First-principles data

With DFT (r2SCAN), we obtain for MoNi6Al [P4/mmm] a n(Mo 4d) per atom summed over filled states of 5.3, an occupied Mo 4d band centre relative to E$_{F}$ of -3.89 eV, a n(Ni 3d) per atom summed over filled states of 8.8, an occupied Ni 3d band centre relative to E$_{F}$ of -2.45 eV, a n(Al 3p) per atom summed over filled states of 2.5 and an occupied Al 3p band centre relative to E$_{F}$ of -4.50 eV.